Simulation summary

[r²SCAN] CuAsTe [Pnma], (100) surface, slab: large: adsorption energy of H by r2SCAN = 0.76 eV
[r²SCAN] ThGeO [Cmcm], (021) surface: adsorption energy of H by r2SCAN = -0.15 eV
[r²SCAN] V5Te4 (20-1) [C2/m, monoclinic], slab: large: adsorption energy of H by r2SCAN = 0.60 eV
[r²SCAN] ZrGa2 [P63/mmc], (11-20) surface: adsorption energy of H by r2SCAN = -0.58 eV
[r²SCAN] ZrIr3B4 [P63/m], (20-21) surface: adsorption energy of H by r2SCAN = -0.49 eV, adsorption energy of S by r2SCAN = -2.07 eV, adsorption energy of H less that of S by r2SCAN = 1.58 eV
[r²SCAN] MoAs2Se (001) [P-1, triclinic], slab: large: adsorption energy of H by r2SCAN = -0.60 eV, adsorption energy of OH by r2SCAN = -0.39 eV, adsorption energy of H less that of OH by r2SCAN = -0.21 eV
[r²SCAN] Zr4NbC5 [I4/m, tetragonal], slab: large: adsorption energy of H by r2SCAN = -0.40 eV, adsorption energy of Cl by r2SCAN = -1.13 eV, adsorption energy of H less that of Cl by r2SCAN = 0.73 eV
[r²SCAN] SrCu9Al4 [I4/mcm, tetragonal], slab: large: adsorption energy of H by r2SCAN = -0.44 eV